r²SCAN+rVV10 with HSE06 band edges predicts that interstitial Mn in monoclinic As2Se3 in P21/c (remark: a lower state may be missing; a further charge may be stable) has a highest stable charge of 2 e. LAK on r²SCAN geometries predicts that an O atom (bonded to 3 In and 1 Zn at 2.00 to 2.21 Å) in a-In-Zn-O (cation ratio In:Zn = 2:1) (melt-quench model no. 6, without defects) (remark: such values missed their lab check; a learned potential made the glass) has a quadrupole coupling C_Q of ¹⁷O of 3.09 MHz. PBEsol on HSE06 geometries gives Ta substituting for Al (TaAl) in alpha-Al2O3 (charge +1, spin 1/2, about C1 symmetry, nucleus: Al with 6 O at 1.82 to 2.01 Å, 2.87 Å from the atom with the most spin) (remark: the isotropic part lacks core polarization) an isotropic ²⁷Al hyperfine coupling a of 20.9 MHz and an axial ²⁷Al hyperfine coupling b (A∥ = a + 2b) of 0.71 MHz. LAK with a full core hole on r²SCAN geometries gives the mean spectrum of 8 random O atoms in non-crystalline In–Ga–Zn oxide with [In]:[Ga]:[Zn] = 2:1:3 (melt-quench model no. 4, without defects, 1 eV smearing, energy calibration from the experimental ZnO peak position) (remark: such values missed their lab check; a learned potential made the glass) an onset of the O K-edge absorption (where the cross-section reaches 0.25 Mb) of 531.59 eV, a centroid of the O K-edge absorption (over 528 to 548 eV) of 538.33 eV, a peak energy of the O K-edge absorption (1st of 2 peaks) of 533.2 eV and a peak energy of the O K-edge absorption (2nd of 2 peaks) of 537.3 eV. PBEsol on rescaled r²SCAN geometries gives F bound to the V vacancy in VN in P-6m2 (F neighboring 2 V and 4 N, vacancy creation included, reference states: F2(g) for added F, elemental vanadium for removed V) (remark: not checked against measurements) a solution energy (without zero-point energy) of 4.56 eV and a solution energy (with zero-point energy from r2SCAN) of 4.63 eV. PBEsol predicts that adsorbed Sn cluster of size n = 6 on an isolated MoS2 monolayer with a 1/16 fraction of S vacancies in its top S plane (most favorable adsorption geometry found, cluster unreacted with the surface) (remark: the same calculation in r2SCAN+rVV10 missed its lab check; each separated part has a vacancy of its own) has a binding energy per atom against isolated adatoms (positive if bound) of -0.38 eV, an energy to detach one atom as an isolated adatom of -0.62 eV, an energy to split into adsorbed clusters of 4 and 2 atoms of -0.10 eV and an energy to split into adsorbed clusters of 3 and 3 atoms of 0.35 eV. RPBE + harmonic transition-state theory on rescaled rev-vdW-DF2 geometries and vibrations predicts that outward diffusion of F at the Al-terminated θ-CuAl2(001) surface (1.4 F atoms/nm², from its most stable site 2.15 to 5 Å deep to that up to 2.15 Å deep) (remark: not checked against measurements) has a log10 of the rate constant in s⁻¹ (200 °C) of 6.1, a log10 of the rate constant in s⁻¹ (300 °C) of 7.3 and a log10 of the rate constant in s⁻¹ (400 °C) of 8.1. r²SCAN+rVV10 predicts that a single layer of SnS-type SiS (fixed-lattice homogeneous switching, at the TS) (remark: not checked against measurements) has a shortest Si-S distance (Si with 5 neighbors) of 2.23 Å, a longest Si-S distance (Si with 5 neighbors) of 3.38 Å, a shortest Si-S distance (Si with 3 neighbors) of 2.22 Å and a longest Si-S distance (Si with 3 neighbors) of 2.37 Å.